{"compound": "SrCaZr2O6", "space_group": "P4/mmm, tetragonal", "method": "HSE06@PBE", "calculated bandgap energy [eV]": 5.18}